First-principles data

Task: estimate the r²SCAN+U result for thallium barium iron oxide (TlBa2FeO5) (No. 46).
Answer: enthalpy of formation -2.11 eV atom⁻¹

Q: What does r²SCAN+rVV10 give for Sr3Ge2O7 (No. 14)?
A: The calculated density is 4.47 g cm⁻³, the energy relative to the most stable decomposition products is 13 meV per atom and the cohesive energy (E_coh) is 5.52 eV atom⁻¹.

Task: estimate the strained cells' stresses (r²SCAN) result for strontium phosphide (Sr3P14) (No. 14).
Answer: longitudinal elastic modulus (AMSET input) 45 GPa

Q: What does r²SCAN+rVV10 give for lanthanum zinc silicide (La3ZnSi2) (No. 63)?
A: The net spin moment is 0.00 μ_B/atom.

Q: What does r2SCAN meta-GGA give for the (111) surface of Ho2Ir2Si (C2/c)?
A: The specific surface energy is 1.57 J/m^2.

Task: estimate the r2SCAN meta-GGA result for the Pr-Mg-Sn compound PrMgSn (No. 139) (remark: 4f moments left out).
Answer: net spin moment 0.00 μ_B/atom

Task: estimate the r2SCAN meta-GGA result for NiIr3Si2 (P-4m2).
Answer: net spin moment 0.00 μ_B/atom

Task: estimate the HSE06 hybrid DFT result for Pb4Zr3TeO13 (No. 160).
Answer: calculated band gap 2.60 eV

Q: What does r2SCAN meta-GGA give for lanthanum silver silicide (LaAg2Si2) (No. 139)?
A: The calculated density is 6.90 g cm⁻³, the energy relative to the most stable decomposition products is -29 meV per atom and the total DOS at the Fermi energy is 0.25 per eV per atom.

In the lab, FeSi (P213) shows a linear thermal expansion coefficient of 12.7 10⁻⁶/K (293 to 1343 K).
Task: estimate the r²SCAN, quasi-harmonic to first order result for ε-iron monosilicide.
Answer: mean linear thermal expansion coefficient at 300 K from r2SCAN 8.38 ×10⁻⁶ K⁻¹, r2SCAN average linear TEC in the range 300–1000 K 9.3 ×10⁻⁶ K⁻¹, mode-averaged Grüneisen parameter at 300 K calculated with the r²SCAN functional 1.45 and constant-volume thermal pressure coefficient at 300 K from the r2SCAN functional 4.70 MPa/K

Q: What does Boltzmann equation in r²SCAN give for Sc2GeP (Cmcm) (remark: without scattering by electrons; metallic, and in good metals electrons carry most of the heat; the lattice part leaves out scattering by electrons, so may be too high)?
A: The r2SCAN Boltzmann-transport lattice thermal conductivity anisotropy (highest/lowest direction) at 300 K is 3.02, the 300 K lattice thermal conductivity (LTC) in the lowest-κ direction from r2SCAN Boltzmann transport calculations is 6.04 W/(m·K) and the mean phonon thermal conductivity at 300 K calculated with the r2SCAN functional is 14.1 W/(m·K).

Q: What does r²SCAN+U give for BaGd2NiO5 (Immm)?
A: The enthalpy of formation is -3.06 eV atom⁻¹.